DFT results

When trigonal ScBP2 (P-3m1) is calculated with r²SCAN+rVV10, the density is 3.252 g/cm³, the mean distance to the nearest neighbour is 2.250 Å, the lattice constant a is 3.288 Å, the lattice constant c is 12.84 Å and the mean distance from the Sc site to its 6 nearest neighbours is 2.534 Å. We ran DFT-PBEsol on tetragonal ReCoNiAl (P4mm) and found that its density is 11.56 g/cm³, its mean distance to the nearest neighbour is 2.488 Å, its lattice constant a is 2.658 Å, its lattice constant c is 6.723 Å and its mean distance from the Re site to its 14 nearest neighbours is 2.709 Å. We ran DFT-PBEsol on MgAl2O4 (Imma) and found that its density is 3.614 g/cm³, its mean distance to the nearest neighbour is 1.847 Å, its lattice constant a is 5.661 Å, its lattice constant b is 5.730 Å, its lattice constant c is 8.061 Å and its mean distance from the Al site to its first shell of neighbours is 1.884 Å. When MgAl2O4 (spinel, Fd-3m) is measured, the density is 3.58 g/cm³ (transparent ceramic). We ran DFT-PBEsol on V2ZrSi2 (I4/mmm) and found that its density is 5.543 g/cm³, its mean distance to the nearest neighbour is 2.469 Å, its lattice constant a is 3.675 Å, its lattice constant c is 11.06 Å and its mean distance from the V site to its 4 nearest neighbours is 2.443 Å. We ran DFT (LDA) on 3C-AlN and found that its density is 3.306 g/cm³, its mean distance to the nearest neighbour is 1.884 Å, its lattice constant a is 4.351 Å and its shortest distance from Al to another atom is 1.884 Å. Experimentally, it has a = 4.38 Å (zincblende, 298 K). Experimentally, AlN (wurtzite, P63mc) has a density of 3.26 g/cm³ (300 K). We ran DFT-PBEsol on hexagonal Li2Ag (P6/mmm) and found that its density is 4.317 g/cm³, its mean distance to the nearest neighbour is 2.624 Å, its lattice constant a is 4.423 Å, its lattice constant c is 2.764 Å and its mean distance from the Ag site to its 14 nearest neighbours is 2.884 Å. When Ba3In2O3Te3 (Imm2) is calculated with DFT (r2SCAN), the density is 5.515 g/cm³, the mean distance to the nearest neighbour is 2.532 Å, the lattice constant a is 4.449 Å, the lattice constant b is 4.923 Å, the lattice constant c is 29.48 Å and the mean distance from the Te site to its first shell of neighbours is 2.944 Å. We ran PBE+D3(BJ) on cubic GeS2 (Pa-3) and found that its density is 4.283 g/cm³, its mean distance to the nearest neighbour is 2.441 Å, its lattice constant a is 5.964 Å and its shortest distance from Ge to another atom is 2.441 Å. In experiments on GeS2 (orthorhombic, Fdd2), the density is 3.01 g/cm³ (298 K). When rhombohedral Nb3N2 (R-3m) is calculated with DFT-PBE, the density is 8.102 g/cm³, the mean distance to the nearest neighbour is 2.175 Å, the lattice constant a is 3.114 Å, the lattice constant c is 22.45 Å and the mean distance from the Nb site to its first shell of neighbours is 2.191 Å. We ran DFT-PBEsol on hexagonal BP (P63/mmc) and found that its density is 3.426 g/cm³, its mean distance to the nearest neighbour is 2.164 Å, its lattice constant a is 3.043 Å, its lattice constant c is 5.052 Å and its shortest distance from B to another atom is 2.164 Å. Measurements on BP (sphalerite, F-43m) find a density of 2.97 g/cm³ (theoretical (X-ray) density). We ran DFT-PBEsol on cubic WS3 (Pm-3m) and found that its density is 4.663 g/cm³, its mean distance to the nearest neighbour is 2.319 Å, its lattice constant a is 4.637 Å and its mean distance from the S site to its 2 nearest neighbours is 2.319 Å. When tennantite (Cu12As4S13) (+2% biaxial strain in the (001) plane) is calculated with DFT-PBEsol, the density is 4.777 g/cm³, the mean distance to the nearest neighbour is 2.236 Å, the shortest distance from Cu to its first shell of neighbours is 2.200 Å, the longest distance from Cu to its first shell of neighbours is 2.280 Å and the strain normal to the (001) plane is -2.566 %. Experimentally, unstrained Cu12As4S13 (tetrahedrite, I-43m) has a density of 4.642 g/cm³ (298 K, X-ray diffraction).